Simulation summary

Calculations on an interstitial N2 molecule in amorphous Ga-Zn oxide (Ga:Zn = 1:5) (at a site beside a void where it rests at charge 0 as an N2 molecule, with N bonded to Zn at 2.43 Å, and N bonded to no metal, Fermi level at the conduction band minimum, against N2 gas) with DFT (r2SCAN) (remark: a learned potential made the glass; not checked against measurements; without dispersion; one site in one model) yield a formation energy (charge 0) of 1.06 eV. With rev-vdW-DF2, we obtain for EtCp adsorbed on Si-terminated NiSi2(111) (remark: this method missed its lab check) a formation energy (against CH4(g) and H2(g)) of 6.15 eV. With RPBE//rev-vdW-DF2, we obtain for HCOO adsorbed on the Mo(110) surface precovered with 7.1 × 10^14 F atoms/cm² (slab area 1.12 × 10⁻¹⁴ cm² per cell) (remark: the same calculation in rev-vdW-DF2 missed its lab check on clean surfaces; the layer rearranges into a higher form than its reference, and a lower one may exist) a formation energy (against H2O(g), CH4(g) and H2(g)) of 1.68 eV and a change in adsorption energy from the clean surface (positive if weaker) of 0.70 eV. With optB88-vdW//rev-vdW-DF2, we obtain for Ni(CH2CHCH) on Ni-terminated δ-Ni2Si(100), axes b < a < c (remark: the same calculation in rev-vdW-DF2 missed its lab check) a formation energy (against Ni(s), CH4(g) and H2(g)) of 2.88 eV.